compound	space group	system	functional	remark	result
amorphous In-Ga-Zn oxide (In:Ga:Zn = 1:1:2)	-	Zn atom (neighbours O at 1.92, 1.97 and 2.04 Å; H at 1.67 Å; nearest metal In at 3.07 Å; 1.67 Å from the defect) at an O vacancy holding one H (charge -1; as H on metal; the missing O was bonded to 3 In and 1 Zn; nearest metals Zn at 1.9 Å, In at 2.2 Å, In at 2.6 Å, In at 3.1 Å and Zn at 3.7 Å)	LAK on r2SCAN geometries	such values missed their lab check; a learned potential made the glass; metals trap two of the electrons, and in HSE06 such forms are almost never as stable as charge +1; includes a lasting rearrangement of the glass	quadrupole coupling C_Q of ⁶⁷Zn -15.7 MHz; field-gradient asymmetry η 0.20
β-Si3N4	P63/m	vacancy of N, on the N site with 3 Si neighbours at a mean 1.73 Å, net spin 0 μB at charge +1 and 1 μB at charge 0	r2SCAN + one-dimensional multiphonon theory with HSE06 coupling	the carrier changes its orbital on the way; from an extrapolated curve; other routes probably dominate; such values missed their lab check badly, and real capture can be far faster	direct multiphonon capture cross-section at 300 K (electron capture at charge +1) 4.3e-21 cm²
gaseous ZnEt(OiPr)	-	name: ethyl(isopropoxo)zinc	B2GP-PLYP-D3(BJ)//ωB97X-D3(BJ)	not checked against measurements	vertical ionization energy 9.23 eV; adiabatic ionization energy 8.82 eV
head-to-tail 90° domain wall on the (011) plane in Pca21 ZrO2	-	a twin that exchanges b and c, by the operation (-a,c,b)	LDA on r2SCAN+rVV10 geometries	not checked against measurements	wall energy 522.9 mJ/m²; barrier for the whole wall to move one step (with oxygen staying in its cation tetrahedron) 93.3 mJ/m²
CH3CHC* → CH2CHC* + H* step on the Si-terminated PtSi(011) slab (axes b < a < c)	-	-	optB88-vdW//rev-vdW-DF2	the same calculation in rev-vdW-DF2 missed its lab check; the surface itself rearranges	activation barrier from the adsorbed reactant 0.97 eV
reaction 2 RhCp(CO)2(g) + 11 AlH(CH3)2(g) → Rh2Al9(s) + 2 AlCp(g) + 5/2 C2H2(g) + 4 CO(g) + 2 H2(g) + 17 CH4(g)	-	-	rev-vdW-DF2	this method missed its lab check, putting depositions too far uphill	electronic reaction energy -9.80 eV; reaction free energy with each gas at 1 bar (200 °C) -15.07 eV; reaction free energy with each gas at 1 bar (300 °C) -16.26 eV; reaction free energy with each gas at 1 bar (400 °C) -17.40 eV
MoO2Br2* + H* -> MoO2Br* + HBr* step on the Si-terminated Mo3Si(110) slab	-	-	harmonic transition-state theory on optB88-vdW//rev-vdW-DF2	the same calculation in rev-vdW-DF2 missed its lab check on barriers; only an estimate, as no saddle converged	log10 of the forward rate constant in s⁻¹ (200 °C, per site at unit coverages) -1.7; log10 of the forward rate constant in s⁻¹ (300 °C, per site at unit coverages) 1.3; log10 of the forward rate constant in s⁻¹ (400 °C, per site at unit coverages) 3.4; log10 of the backward rate constant in s⁻¹ (300 °C, per site at unit coverages) 8.6
aqueous cleavage of the Si-C bond of Si(OH)3-CH2SiH3 (a cluster model of SiC or SiCO) by two HF	-	3 additional explicit water molecules, 1 M preassociated etchant, associative pathway	ωB97M-V/SMD//B3LYP-D4	this method missed its lab check	gas-phase electronic part of the Gibbs energy barrier at 25 °C 88.0 kJ/mol; continuum solvation part of the Gibbs energy barrier at 25 °C 9.0 kJ/mol; zero-point part of the Gibbs energy barrier at 25 °C 7.5 kJ/mol; thermal enthalpy part of the Gibbs energy barrier at 25 °C -4.4 kJ/mol; entropic (-TΔS) part of the Gibbs energy barrier at 25 °C 64.5 kJ/mol
amorphous In-Zn-O with In:Zn = 1:1	-	O atom (bonded to 3 In; 1.50 Å from the defect) at interstitial H (charge +1; as a hydroxyl; nearest metals Zn at 2.2 Å, Zn at 2.4 Å, Zn at 2.5 Å, In at 2.6 Å and In at 2.7 Å)	r2SCAN meta-GGA	such values missed their lab check; a learned potential made the glass; includes a lasting rearrangement of the glass	quadrupole coupling C_Q of ¹⁷O 3.97 MHz; field-gradient asymmetry η 0.59
TiN	#225	stretched along [111], otherwise unconstrained	GGA-PBEsol	-	true tensile stress (at 15% tensile strain) 58.9 GPa
non-crystalline HfO2 with 6.7 surface OH groups per square nanometer	-	reaction MoO2Cl2 → MoO2Cl* + Cl* at a full inhibitor layer of acetylacetone (enol) (bound by Hacac + OH* → C5H7O2* + H2O; 3.3 per nm²), less one molecule per cell,, 1.19 nm² supercell	optB88-vdW//r2SCAN+rVV10	not checked against measurements; from a constrained structure, not a true saddle; one patch of a glass that a learned potential made; the top may be a constrained point on the way into the layer	transition-state energy (relative to the separated reactants) 0.04 eV; shift of the transition-state energy by the inhibitor (inhibited less uninhibited surface, each at its best site) 1.55 eV
gas-phase reaction Si(CH3)2(N(CH3)2)2 + SiCl(OSiH3)3 → SiCl(CH3)2(N(CH3)2) + Si(OSiH3)3(N(CH3)2)	-	second reactant: a molecular model of a chloride; surface modeled: silica	PW6B95-D3(BJ)//ωB97X-D3(BJ)	not checked against measurements; part of the path wasn't followed, so the barrier may be higher	activation enthalpy at 298 K (from separated reactants, singlet path) 72.7 kJ/mol
the aqueous cleavage of the Si-O bond of Si(CH3)3-OSiH3 (a cluster model of a low-k organosilicate) by HF with H3O⁺	-	3 further explicit waters, etchant at 1 mol/L, its parts already together, direct path with no adduct	ωB97M-V/C-PCM//B3LYP-D4	this method missed its lab check	Gibbs energy of the reactant complex relative to the separated reactants (25 °C) 28.5 kJ/mol; Gibbs energy of the transition state relative to the separated reactants (Si-F forms, Si-O breaks and 3 H transfers, 25 °C) 80.7 kJ/mol; Gibbs energy of the product complex relative to the separated reactants (25 °C) 10.2 kJ/mol
SiC	#186	Ga substituting for Si at the 90° Si-core basal Shockley partial, 4H polytype, Burgers vector 1/3⟨1-100⟩, line along ⟨11-20⟩, glide plane (0001), core structure: glide set, with the double-period reconstruction, one defect per 12.3 Å of line	r2SCAN meta-GGA	this method missed its lab check in Si	binding energy to the dislocation (positive if they attract, charge -1) 0.54 eV; binding energy to the dislocation (positive if they attract, charge 0) 1.37 eV
gas-phase reaction SiCl(CH3)3 + Si(OCH3)(OSiH3)3 → Si(CH3)3(OSi(OSiH3)3) + CH3Cl	-	second reactant: a molecular model of a methoxy group; surface modeled: silica	PW6B95-D3(BJ) on a saddle from the learned potential OrbMol-v2	not checked against measurements; DFT didn't confirm this saddle	transition-state electronic energy relative to the separated reactants (singlet path, step 1 of 2) 104.4 kJ/mol
gas-phase electron-impact dissociative ionization e + FeH(CO)4 → FeH(CO)3⁺ + CO + 2e	-	-	r2SCAN-D4//ωB97X-D3(BJ)	not checked against measurements	thermochemical threshold energy at 0 K 10.01 eV
gaseous PdCl2	-	name: palladium dichloride	B2GP-PLYP-D3(BJ)//ωB97X-D3(BJ)	the singlet is spin-contaminated, so the true gap is probably about twice this	electronic energy of the singlet relative to the triplet 0.14 eV
the gas-phase reaction Ti(NEtMe)4 → Ti(NEtMe)3 + NEtMe	-	-	ωB97M-V//PBE0-D3(BJ)	not checked against measurements	bond dissociation enthalpy at 298 K 315.1 kJ/mol; Gibbs energy of reaction at 298 K and 1 bar 253 kJ/mol; Gibbs energy of reaction at 500 K and 1 bar 211 kJ/mol; Gibbs energy of reaction at 700 K and 1 bar 168 kJ/mol
polar orthorhombic (Pca21) HfO2 with Dy on 12.5% of the cation sites and compensating vacancies on 3.12% of the O sites	-	fully relaxed, one Hf28Dy4O62 special quasirandom structure (SQS), single-domain, x_1 along the long axis and x_3 along P, with P referenced to fluorite	DFT-LDA	not checked against measurements	elastic constant C11 360 GPa; elastic constant C22 394 GPa; elastic constant C33 395 GPa; elastic constant C23 141 GPa; elastic constant C13 132 GPa; elastic constant C12 161 GPa
underdense amorphous InGaZnO4 of density 5.24 g/cm³	-	Zn atom (bonded to 5 O; 2.49 Å from the defect) at interstitial H (charge +1; as a hydroxyl; nearest metals Ga at 2.4 Å, Zn at 2.5 Å, In at 2.9 Å, Zn at 2.9 Å and Zn at 3.0 Å)	HSE06 on r2SCAN geometries	such values missed their lab check; a learned potential made the glass; includes a lasting rearrangement of the glass	quadrupole coupling C_Q of ⁶⁷Zn 14.5 MHz
gaseous SiMe3(SH)	-	name: trimethyl(sulfanyl)silane	PBE0-D3(BJ)//ωB97X-D3(BJ)	not checked against measurements	vertical ionization energy 9.09 eV; adiabatic ionization energy 8.85 eV
bare Ru(0001) surface	-	reaction Ru(chd)(CO)3 → Ru(chd)(CO)2* + CO* (Ru(chd)(CO)3 = tricarbonyl(1,3-cyclohexadiene)ruthenium) at a full inhibitor layer of pyridine (bound by pyridine → pyridine*; 2.5 per nm²), surface cell area 1.57 nm², p = 10 Pa	transition-state theory on optB88-vdW//r2SCAN+rVV10	not checked against measurements; from a constrained structure, not a true saddle; the inhibitors move aside, over an unknown barrier; the rate leaves out the wait in a deeper state, so may be far too fast; the top may be a constrained point on the way into the layer; with estimated vibrations	log10 of the net rate per site in s⁻¹, ignoring competing reactions (150 °C) -11.7; log10 of the net rate per site in s⁻¹, ignoring competing reactions (250 °C) -10.1; log10 of the net rate per site in s⁻¹, ignoring competing reactions (350 °C) -9.1
wurtzite-structure GaN with 16.7% of its cation sites occupied by Lu	-	(0001) film, biaxial strain ε = -1%, one quasi-random cation arrangement in a Ga40Lu8N48 cell	DFT-LDA	the same calculation in r2SCAN+rVV10 missed its lab check	optical permittivity perpendicular to c 5.94; optical permittivity along c 6.14
an isolated pair of neutral Ge and Tl atoms	-	lowest electronic state found, relative to the separate atoms	scalar-relativistic MP2	not checked against measurements; lacks spin-orbit coupling, which matters here	interaction energy (1.1 Å apart) 135.6 eV; interaction energy (1.2 Å apart) 85.20 eV; interaction energy (1.3 Å apart) 53.95 eV; interaction energy (1.4 Å apart) 34.24 eV; interaction energy (1.5 Å apart) 21.62 eV; interaction energy (1.6 Å apart) 13.44 eV